According to SevenNet-l3i5 (machine-learned potential), Na2AgAuPb2Se4 (space group P-1, triclinic) has a bulk modulus B of 18 GPa. At the WC level, Sc3S4 (space group Cmmm, orthorhombic) shows a bulk modulus B of 82 GPa. At the PET-OMAD-S (machine-learned potential) level, TiHf2NbC4 (space group R3m, rhombohedral) shows a bulk modulus B of 245 GPa. According to PBEsol, Fe5B2 (space group Cmmm, orthorhombic) has a bulk modulus B of 237 GPa. At the PET-OMAD-S (machine-learned potential) level, Cd2Ga8Sb8TeS (space group Pm, monoclinic) shows a bulk modulus B of 47 GPa. At the PBEsol level, Zr4Rh4In3Ga (space group Imm2, orthorhombic) shows a bulk modulus B of 145 GPa. At the PET-MAD-S 1.6 (machine-learned potential) level, Sb3TeSe (space group P2/m) (remark: doubtful: it relaxed to a cell whose proportions differ from the given one's by over 8%) shows a bulk modulus B of 43 GPa. According to PET-OMat-S (machine-learned potential), Pd2Ni (space group Immm, orthorhombic) has a bulk modulus B of 169 GPa.